Computed values

We ran r2SCAN meta-GGA on Pd6P (space group P21/c) and found that its bulk modulus K is 165 GPa.